{"formula": "AuNa2P", "sg": "Cmcm", "xc": "PBE", "E_form [eV per atom]": -0.5}
{"formula": "AlCe2O6Ru", "sg": "P4/mmm", "xc": "MACE-MPA-0 (machine-learned potential)", "E_form [eV per atom]": -2.7}
{"formula": "C6MnPd20Ti2", "sg": "Fm-3m", "xc": "PBE", "E_form [eV per atom]": 0.2}
{"formula": "Fe2Pt3", "sg": "R-3m", "case": "spins ferromagnetic", "xc": "rev-vdW-DF2", "remark": "doubtful", "E_form [eV per atom]": 0.0}
{"formula": "HfMnSi2", "sg": "Pmn21", "xc": "LDA", "remark": "doubtful: it includes the strain energy of another functional's geometry", "E_form [eV per atom]": -0.6}
{"formula": "Nb3S8W", "sg": "Imm2", "xc": "PBE+D3(BJ)", "E_form [eV per atom]": -1.1}
{"formula": "TiMoN2", "sg": "P-3m1", "xc": "PBE", "E_form [eV per atom]": -1.0}
{"formula": "C3SiV4", "sg": "P63/mmc", "xc": "PET-MAD-S 1.6 (machine-learned potential)", "E_form [eV per atom]": -0.6}
{"formula": "AlGa2O6Sc", "sg": "R3", "case": "R3 order with 50% unlike pairs", "xc": "revPBE", "remark": "doubtful: it includes the strain energy of another functional's geometry", "E_form [eV per atom]": -2.3}
{"formula": "Al2GaIn3N6", "sg": "P3m1", "xc": "LDA", "remark": "doubtful: it includes the strain energy of another functional's geometry", "E_form [eV per atom]": -0.7}
{"formula": "Pt2Re2SbSn", "sg": "R3m", "xc": "PBEsol", "E_form [eV per atom]": 0.6}
{"formula": "ordered In0.75Ga0.25Se", "sg": "P3m1", "xc": "PBEsol+D3", "remark": "doubtful: it includes the strain energy of another functional's geometry", "E_form [eV per atom]": -0.5}
{"formula": "CNZr2", "sg": "Pm", "xc": "PET-MAD-S 1.6 (machine-learned potential)", "E_form [eV per atom]": -1.4}
{"formula": "lanthanum orthoniobate", "sg": "P-4m2", "xc": "PBEsol", "E_form [eV per atom]": -2.9}
{"formula": "GeO2", "sg": "I41/amd", "xc": "MACE-MPA-0+D3(BJ) (machine-learned potential)", "E_form [eV per atom]": -1.8, "expt.": "GeO2 (phase not stated): formation enthalpy = -2.004 eV/atom (298 K)"}
{"formula": "SnGe3Se4", "sg": "Pm", "xc": "rev-vdW-DF2", "E_form [eV per atom]": -0.3}
{"formula": "Ga2Li2Sr", "sg": "I4/mmm", "xc": "PBE", "E_form [eV per atom]": -0.3}
{"formula": "AsMnTe3", "sg": "C2/m", "xc": "LDA", "E_form [eV per atom]": 0.0}
{"formula": "C2SiZr", "sg": "R3m", "xc": "PET-MAD-S 1.6+D3(BJ) (machine-learned potential)", "E_form [eV per atom]": 0.0}
{"formula": "HfZr2CN2", "sg": "Immm", "xc": "PET-OMat-S (machine-learned potential)", "E_form [eV per atom]": -1.6}
{"formula": "Ni2SSe", "sg": "P4mm", "xc": "PET-OMat-S (machine-learned potential)", "remark": "doubtful: it includes the strain energy of another functional's geometry", "E_form [eV per atom]": -0.3}
{"formula": "AsI6Sb", "sg": "R3", "xc": "PBE+D3(BJ)", "E_form [eV per atom]": -0.6}
{"formula": "La2O6RuSc", "sg": "Fm-3m", "xc": "rSCAN", "remark": "doubtful: it includes the strain energy of another functional's geometry", "E_form [eV per atom]": -3.0}
{"formula": "cubic LaAlO3", "sg": "Pm-3m", "xc": "PBEsol", "E_form [eV per atom]": -3.3, "expt.": "LaAlO3 (perovskite, R-3c): formation enthalpy = -1801.6 kJ/mol, or -3.7345 eV/atom (298 K)"}